{"formula": "saddle point for the gas-phase WH(O)Cl3 + H2 → WH2(O)Cl2 + HCl protonolysis reaction", "case": "singlet PES", "xc": "ωB97X-V", "d(W–Cl) of the breaking bond [Å]": 2.62, "Mayer bond order (MBO) of the W–Cl bond being broken": 0.56, "breaking H-H bond distance [Å]": 0.95, "MBO(H–H) for the bond being broken": 0.41, "forming W–H bond length [Å]": 1.87, "W–H Mayer bond order (forming bond)": 0.46}
{"formula": "the transition state of the gas-phase protolysis W(OH)2Cl3 + H2O → W(OH)3Cl2 + HCl", "case": "doublet path", "xc": "ωB97X-D3(BJ)", "d(W–Cl) of the breaking bond [Å]": 2.76, "Mayer bond order (MBO) of the W–Cl bond being broken": 0.38, "d(H–O) of the breaking bond [Å]": 1.46, "Mayer bond order (MBO) of the H–O bond being broken": 0.21, "forming W–O bond length [Å]": 1.99, "W–O Mayer bond order (forming bond)": 0.86}